Simulation summary

According to PBEsol on HSE06 geometries, Be on Ga's site next to Ca on Ga's site in wurtzite GaN (P63mc) (charge -1, spin 1/2, about C1 symmetry, nucleus: Ga with 4 N at 1.92 to 1.96 Å, 1.96 Å from the atom with the most spin) (remark: the isotropic part lacks core polarization) has an isotropic hyperfine parameter a(⁶⁹Ga) of -73.7 MHz and a dipolar hyperfine coupling T(⁶⁹Ga) (A∥ = A_iso + 2T) of -1.64 MHz. According to r2SCAN on HSE06 geometries, interstitial tungsten in zinc-blende gallium arsenide (F-43m) (charge +1, spin 1/2, about C3v symmetry, nucleus: Ga with 4 As at 2.40 to 2.59 Å and 1 W at 2.58 Å, 2.58 Å from the atom with the most spin, mean of 3 alike) (remark: the isotropic part lacks core polarization; in a test radical the isotropic part was over 25% off the all-electron value) has an isotropic hyperfine parameter a(⁶⁹Ga) of -41.5 MHz and a dipolar hyperfine coupling T(⁶⁹Ga) (A∥ = A_iso + 2T) of -2.21 MHz. At the DD-PBE0 on HSE06 geometries level, oxygen-site selenium in monoclinic gallium oxide (charge +3, spin 1/2, on the O site with 3 Ga at a mean 1.91 Å, about C1 symmetry, nucleus: Ga with 4 O at 1.81 to 1.89 Å, 3.1 Å from the atom with the most spin) (remark: this charge is never the stable one; the isotropic part lacks core polarization) shows an isotropic hyperfine parameter a(⁶⁹Ga) of -22.3 MHz and a dipolar hyperfine coupling T(⁶⁹Ga) (A∥ = A_iso + 2T) of 0.42 MHz.